Simulation summary

DyNi₅P₂ (Immm) by r2SCAN (remark: 4f moments left out; the magnetic order is undecided) -> magnetic moment per atom 0.1 μB/atom
LaNi₂AsO₆ (P1) by r2SCAN+U+rVV10 -> magnetic moment per atom 0.0 μB/atom
Mg₂Ag₃ (I4/mmm) by r2SCAN -> magnetic moment per atom 0.0 μB/atom
NdIO5 (C2/c) by r2SCAN (remark: 4f moments left out) -> magnetic moment per atom 0.0 μB/atom
Ta₅Mo (P4/mmm) by r2SCAN -> magnetic moment per atom 0.0 μB/atom
Mn₃Fe₃Si₂ (R3m) by r2SCAN (remark: the magnetic order is undecided) -> magnetic moment per atom 0.0 μB/atom
sulvanite-type copper niobium sulfide (P4̄3m) by HSE06 -> magnetic moment per atom 0.0 μB/atom
Pr₂SiP (Cmcm) by r2SCAN (remark: 4f moments left out) -> magnetic moment per atom 0.0 μB/atom
AgBiSCl2 (Cmcm) by optB86b-vdW -> magnetic moment per atom 0.0 μB/atom
MgPd₂ (Fd3̄m) by r2SCAN -> magnetic moment per atom 0.0 μB/atom
Hf₅Au₃ (P4/mmm) by r2SCAN (remark: the magnetic order is undecided) -> magnetic moment per atom 0.0 μB/atom
Mn₂Ni₅Ge (P4/mmm) by r2SCAN -> magnetic moment per atom 0.0 μB/atom